1. ScTi2Ru3 in P4/mmm: DFT-PBEsol (remark: without LO-TO splitting) highest optical phonon frequency at Γ 355 1/cm
2. La5Ag4Cu in P4/mmm: DFT-PBEsol (remark: without LO-TO splitting) highest optical phonon frequency at Γ 110 1/cm
3. Mg5Zn4Al4 in I4/m: DFT-PBEsol (remark: without LO-TO splitting) highest optical phonon frequency at Γ 289 1/cm
4. BaY2O2 in I4/mmm: DFT (LDA) (remark: without LO-TO splitting) highest optical phonon frequency at Γ 516 1/cm
5. V₇Co₆ intermetallic in R3̄m: DFT-PBEsol (remark: without LO-TO splitting) highest optical phonon frequency at Γ 404 1/cm
6. Ta₄Nb₅ intermetallic in I4/mmm: DFT-PBEsol (remark: without LO-TO splitting) highest optical phonon frequency at Γ 188 1/cm
7. Cu₃InSe₄ (copper indium selenide) in I4̄2m: SevenNet-0 (machine-learned potential) (remark: without LO-TO splitting) highest optical phonon frequency at Γ 189 1/cm
8. Au₃Ag₃Al₂ intermetallic in P6̄2m: EAM (force field) (remark: without LO-TO splitting) highest optical phonon frequency at Γ 251 1/cm
9. In2SeS in Pmn21: rVV10 (remark: without LO-TO splitting) highest optical phonon frequency at Γ 271 1/cm
10. MnFe₂Co₃ intermetallic in P4/mmm: DFT-PBEsol (remark: without LO-TO splitting) highest optical phonon frequency at Γ 304 1/cm
11. Y₈Ti intermetallic in I4/mmm: PET-MAD-S 1.6 (machine-learned potential) (remark: without LO-TO splitting) highest optical phonon frequency at Γ 141 1/cm
12. ordered PbS₀.₂₅Se₀.₅Te₀.₂₅ in R3m: DFT-PBEsol (remark: without LO-TO splitting) highest optical phonon frequency at Γ 195 1/cm
13. Au5Ag6Ga in Immm: DFT-PBEsol (remark: without LO-TO splitting) highest optical phonon frequency at Γ 163 1/cm
14. ordered Ba₂.₅Ca₀.₅Mg₂ in P4/mmm: DFT-PBEsol (remark: without LO-TO splitting) highest optical phonon frequency at Γ 160 1/cm
15. Y3Ru2Ni in P4/mmm: PET-OMat-S (machine-learned potential) (remark: without LO-TO splitting) highest optical phonon frequency at Γ 206 1/cm
16. Sr2Bi2O2S3 in C2/m: DFT-PBEsol (remark: without LO-TO splitting) highest optical phonon frequency at Γ 560 1/cm
17. ZrFeSb (zirconium iron antimonide) in P6₃mc: PET-OMat-S (machine-learned potential) (remark: without LO-TO splitting) highest optical phonon frequency at Γ 227 1/cm
18. ordered Mg₀.₂Cd₀.₈Te in R3m: MACE-MPA-0+D3(BJ) (machine-learned potential) (remark: without LO-TO splitting) highest optical phonon frequency at Γ 251 1/cm
19. Ga₆S₂SeTe₃ in Cm: PET-OMat-S+D3(BJ) (machine-learned potential) (remark: without LO-TO splitting) highest optical phonon frequency at Γ 310 1/cm
20. Ag2GeTe3 in Cc: DFT-PBEsol (remark: without LO-TO splitting) highest optical phonon frequency at Γ 224 1/cm
21. CoS2Cl2 in C2/m: DFT-PBEsol (remark: without LO-TO splitting) highest optical phonon frequency at Γ 494 1/cm
22. Hf₅Rh₄Cu intermetallic in P4/mmm: DFT-PBEsol (remark: without LO-TO splitting) highest optical phonon frequency at Γ 166 1/cm
23. InAu₂Sb (indium gold antimonide) in P4/mmm: PET-MAD-S 1.6 (machine-learned potential) (remark: without LO-TO splitting) highest optical phonon frequency at Γ 124 1/cm
24. Br₄Cl₂K₂Nb in C2/m: DFT-PBEsol (remark: without LO-TO splitting) highest optical phonon frequency at Γ 331 1/cm